When a B atom occupying a Si lattice site (BSi) in 3C-silicon carbide (F-43m, cubic) (3C polytype, charge 0, spin 1/2, about C3v symmetry, nucleus: C with 3 Si at 1.86 Å, with the most spin) is calculated with HSE06, the isotropic HFCC for ¹³C is 82.3 MHz, the dipolar ¹³C hyperfine coupling constant T (A∥ = a_iso + 2T) is 52.9 MHz, the spin density integrated over the atom's Voronoi cell is 0.593 electrons, the s contribution to the site's PAW-sphere spin magnetisation is 0.022 electrons and the l = 1 component of the spin population in the atom's PAW sphere is 0.300 electrons. When wurtzite AlN with Lu on 33.3% of the cation sites ((0001) film at -2% biaxial strain, one quasi-random Al32Lu16N48 cell, single domain) is calculated with r²SCAN+rVV10 (remark: not checked against measurements), the piezoelectric stress constant e33 is 1.59 C/m2, the piezoelectric stress constant e31 is -0.74 C/m2, the piezoelectric stress constant e15 is -0.48 C/m2 and the effective piezoelectric stress coefficient e31,f of a clamped film is -1.53 C/m2. When an α-In2Se3-type monolayer of In2S3 (at +4% biaxial strain, in a form that is polar, but stacked as AbBaC, on the polar form's lattice) is calculated with r2SCAN (remark: not checked against measurements), the energy measured from that of the polar configuration is 2.88 meV per 5-atom cell. When the reaction YCl2* + F* → Y vacancy + YFCl2(g) at a top Y atom (originally bonded to 8 F) on (010)-oriented YF3 surface (1.66 nm² cell) is calculated with r²SCAN+rVV10 (remark: not checked against measurements), the energy change on desorption of the etch product is 6.38 eV. We ran B2GP-PLYP-D3(BJ)//ωB97X-D3(BJ) on gaseous Ta(NtBu)(NEt2)2 (name: (tert-butylimido)bis(diethylamido)tantalum) (remark: not checked against measurements) and found that its vertical ionization energy is 6.00 eV, its adiabatic IP (cation undergoes rearrangement) is 5.37 eV, its EA_vert is 0.36 eV, its adiabatic electron affinity (EA_a) is 0.49 eV and its vertical detachment energy of the anion is 0.52 eV. When the gas-phase ligand exchange Ga(CH3)3 + SiCl4 → Ga(CH3)2Cl + SiCl3CH3 is calculated with r²SCAN-D4//ωB97X-D3(BJ) (remark: not checked against measurements), the enthalpy of activation at 298 K (singlet pathway, from separated reactants) is 97.7 kJ/mol. When W on a lattice site (WSi) in silicon-I (net spin 2 μB at charge 0 and 1 μB at charge -1) is calculated with HSE06 (remark: such values missed their lab check), the emission FWHM at 0 K for hole capture in charge state -1 is 0.10 eV. We ran rev-vdW-DF2 on the Mo_Si defect 2.6 Å beneath the Si-terminated MnP-type RhSi(011) surface (axes b < a < c) (remark: this method missed its lab check on pure metals; reference state: a whole plane shifted sideways, so it may depend on the slab's size) and found that its energy of the impurity at this site relative to the same kind of site 4.2 Å deep (negative means more stable here) is -0.49 eV. When an isolated neutral Ni–Hf atom pair (lowest electronic state found, classical scattering by the repulsive part of the potential, by centre-of-mass energy) is calculated with scalar-relativistic LDA (remark: not checked against measurements), the σm at 100 eV is 3.88 Å², the σm at 300 eV is 2.59 Å², the σm at 1000 eV is 1.54 Å² and the σm at 3000 eV is 0.865 Å². When CH3N(CH3)CHC(CH2)O adsorbed on Ni-terminated δ-Ni2Si(100) (axes b < a < c) is calculated with RPBE//rev-vdW-DF2 (remark: the same calculation in rev-vdW-DF2 missed its lab check), the formation energy w.r.t. CH4(g) + H2O(g) + NH3(g) + H2(g) is 6.73 eV. When solid Bi(OtBu)3 (molecular crystal, space group P63, 6 formula units per primitive cell) is calculated with r²SCAN-D4//rev-vdW-DF2 (remark: the same calculation in rev-vdW-DF2 missed its lab check on differences between like compounds), the vibrationless sublimation energy Δ_subE at 0 K is 112.6 kJ/mol, the Δ_subH at 298 K is 107.7 kJ/mol and the D4 contribution to ΔE_sub (static) is 66.7 kJ/mol. We ran binary-encounter-Bethe (BEB) theory on Hartree-Fock orbitals with an ωB97M-V threshold on gaseous Ru(C6H6)2 (name: bis(benzene)ruthenium) (remark: not checked against measurements; Hartree-Fock's electronic state may differ from DFT's) and found that its total electron impact ionisation cross-section at 50 eV is 30.8 Å², its total electron impact ionisation cross-section at 70 eV is 32.4 Å², its total electron impact ionisation cross-section at 100 eV is 31.5 Å², its total electron impact ionisation cross-section at 200 eV is 25.0 Å², its total electron impact ionisation cross-section at 500 eV is 14.7 Å² and its total electron impact ionisation cross-section at 1000 eV is 8.92 Å². We ran PBE0-D3(BJ)//ωB97X-D3(BJ) on the gas-phase dissociative electron attachment e⁻ + GaCl2(OtBu) → GaCl2⁻ + OtBu (remark: not checked against measurements) and found that its thermochemical threshold at 0 K is 0.58 eV. We ran r2SCAN on a free-standing 0.44 nm diameter [010] nanowire of TiSi2 (Fddd) (with a the shortest axis and c the longest, 9 atoms per repeat, as Ti3Si6) (remark: partly reconstructed from the ideal cut; magnetic here, unlike the bulk, perhaps spuriously) and found that its smeared DOS at EF (Fermi level inside the gap) is 0.000 states/(eV atom). We ran r²SCAN+rVV10 on HfO2 with the monoclinic P21/c structure, Ca acceptors on 6.25% of the cation sublattice, O-site vacancies (3.12%) providing charge compensation (clamped to the polar phase's (001) plane at 0% biaxial strain, in its own lowest orientation, one quasi-random Hf30Ca2O62 cell) and found that its mean BEC of Ca is 2.52 e, its mean BEC of Hf is 5.07 e and its mean BEC of O is -2.53 e. We ran RPBE//rev-vdW-DF2 on Ru(CH3C(O)CC(CH3)O)(acac)(CO)2 adsorbed on Al-terminated RuAl(100) (acac: acetylacetonate) (remark: the same calculation in rev-vdW-DF2 missed its lab check; a bond is so stretched that an adsorbate may be little more than its pieces) and found that its formation energy ΔEf with respect to solid ruthenium and gaseous CH4, H2O and H2 is 13.88 eV. We ran RPBE ΔSCF on r²SCAN+rVV10 geometries on a C atom (bonded to H, 2 C and Zr; one of 5 alike) of intact adsorbed ZrCp(NMe2)3 on adsorbate-free Mo(110) (coverage 0.89 per nm²) (remark: its lab check passed, but had no case like this; the hole is probably overscreened in this small cell; a charge-transfer final state, so the main line may lie higher) and found that its EB(C 1s) (EF = 0, calibrated to one experimental line) is 285.11 eV. We ran r2SCAN on Mg on La's site next to a vacancy of La in hexagonal La2O3 (P-3m1) (in the lowest form on its migration path) (remark: the pair may not be bound; a rival form or path lies close; an unsure charge correction; not checked against measurements) and found that its V_rel (q = -4, EF = VBM) is 2.5 Å^3 and its relaxation volume ΔV_rel of the -4 charge state, Fermi energy at the conduction band edge is 1.4 Å^3. We ran PBEsol + non-self-consistent spin-orbit coupling on rescaled r²SCAN geometries on a self-supporting film (orientation (100), thickness 0.76 nm) of cubic Rh (rhodium) (Fm-3m, cubic) (4 atomic layers, 300 K, current along [001]) (remark: not checked against measurements; functionals differ widely on its moments) and found that its ballistic-limit G/W (chemical potential shift Δμ = -0.2 eV) is 20.2 G₀/nm, its ballistic-limit G/W (chemical potential shift Δμ = -0.1 eV) is 22.2 G₀/nm, its ballistic-limit G/W (chemical potential shift Δμ = +0.1 eV) is 18.8 G₀/nm and its ballistic-limit G/W (chemical potential shift Δμ = +0.2 eV) is 15.4 G₀/nm. We ran r2SCAN on O interstitial in low-density amorphous InGaZnO4 (5.24 g/cm³) (charge 0, as a peroxide ion, with O bonded to In at 2.18 Å, In at 2.21 Å, and O bonded to Ga at 1.96 Å, In at 2.22 Å) (remark: a learned potential made the glass) and found that its O–O bond length is 1.478 Å, its ω_max of the defect (harmonic, host fixed) is 914 cm^-1 and its mean QTAIM charge of those O atoms is -0.71 e. We ran RPBE-D3//r²SCAN+rVV10 on atomic H adsorbed on α-cristobalite SiO2(101) with 2.4 OSiMe3 and 2.4 OH per nm² (coverage 0.61 per nm², reacted: CH4 (with CH3 from the surface, unbound)) (remark: not checked against measurements; one of several forms of this termination; other products may be lower) and found that its reactive chemisorption energy, gas-phase reference (negative = exothermic) is -1.26 eV. When a self-supporting film (orientation (110), thickness 0.78 nm) of cubic Mo3Si (trimolybdenum silicide) (Pm-3n, cubic) (9 atomic layers, both faces Si-terminated, 300 K, current along [1-10]) is calculated with PBEsol on rescaled r²SCAN geometries (remark: not checked against measurements), the ballistic conductance per unit width G/W is 5.22 G₀/nm, the Sharvin conductance per unit area is 0.523 ×10¹⁵ S/m², the per-area ballistic conductance ratio (G/A)/(G/A)_bulk is 0.678 and the relative conductivity σ/σ_bulk (constant-τ approximation, same τ for both) is 0.423. When an isolated pair of neutral Ni and Os atoms (lowest electronic state found, relative to the separate atoms) is calculated with scalar-relativistic r²SCAN (remark: not checked against measurements), the energy relative to the separated atoms at R = 0.35 Å is 7547.8 eV, the energy relative to the separated atoms at R = 0.4 Å is 5090.7 eV, the energy relative to the separated atoms at R = 0.45 Å is 3557.1 eV, the energy relative to the separated atoms at R = 0.5 Å is 2552.7 eV, the energy relative to the separated atoms at R = 0.6 Å is 1359.5 eV and the energy relative to the separated atoms at R = 0.7 Å is 732.7 eV. When a Cl atom (in Cl3W; bonded to W) of reacted WCl5 (split into Cl3W (on W) and 2 × Cl (on W)) on bare W(110) (coverage 0.88 per nm²) is calculated with r²SCAN on r²SCAN+rVV10 geometries (remark: other products may be lower), the ground-state QTAIM charge of Cl is -0.58 e, the Bader charge of Cl with the core hole (hole charge included) is 0.00 e and the number of electrons gained by the adsorbate on core-hole formation from Bader analysis, which overestimates the charge transfer is 0.86.